Simulation summary

Task: estimate the r2SCAN+D3 result for cubic perovskite RbCoF3.
Answer: local spin moment on Co 2.59 μB
In experiments on RbCoF3 (phase not stated), the ordered moment is 3 μB (for Co, 4.2 K).

Task: estimate the AM05 result for stannite Cu2CoSnS4.
Answer: local spin moment on Co 1.77 μB

Q: What does r2SCAN give for orthorhombic CoP?
A: The local spin moment on Co is 0.32 μB.

Q: What does BLYP give for B2 CoAl?
A: The local spin moment on Co is 0.00 μB.

Q: What does r2SCAN+rVV10 give for Co2TiSi (space group Fm-3m)?
A: The local spin moment on Co is 1.17 μB and the local spin moment on Ti is 0.12 μB.

Q: What does HSE06 give for CoFe2O4 (space group Imma)?
A: The local spin moment on Co is 2.58 μB and the local spin moment on Fe is 4.00 μB.

Task: estimate the PBE+D3 result for alpha-CoI2 (space group P-3m1).
Answer: local spin moment on Co 1.18 μB

Task: estimate the r2SCAN0 result for orthorhombic Co2Si.
Answer: local spin moment on Co 1.82 μB

Task: estimate the PBEsol result for Co2TiGa (space group Fm-3m).
Answer: local spin moment on Co 0.58 μB

Task: estimate the HSE06 result for Heusler Co2MnSi (space group Fm-3m).
Answer: local spin moment on Co 1.11 μB and local spin moment on Mn 3.42 μB
In experiments on it, the ordered moment is 0.75 μB (Heusler, for Co) and the ordered moment is 3.6 μB (L21, for Mn).

Q: What does LAK give for CoB (space group Pnma)?
A: The local spin moment on Co is 1.03 μB.

Q: What does revPBE give for Co2Al5 (space group P63/mmc)?
A: The local spin moment on Co is 0.00 μB.

Task: estimate the rVV10 result for LaCoGe3 (space group I4mm).
Answer: local spin moment on Co 0.00 μB

Task: estimate the PBE+U result for linnaeite (Co3S4).
Answer: local spin moment on Co 2.28 μB

Task: estimate the revTPSS result for Co3Al2Si3O12 (space group Ia-3d).
Answer: local spin moment on Co 2.59 μB

Q: What does MS2 give for rock salt CoO?
A: The local spin moment on Co is 2.37 μB.
As measured, it has an ordered moment of 3.8 μB (NaCl type, for Co, extrapolated to 0 K).